Sb8Se5STe6 (Cm)
functional: r²SCAN+D3(BJ)
unit-cell parameter a: 39.81 Å
b: 4.139 Å
c-axis length: 7.176 Å
mass per unit volume: 6.096 g/cc
mean nearest-neighbor separation: 2.869 Å
lattice angle β of the conventional cell: 93.38 °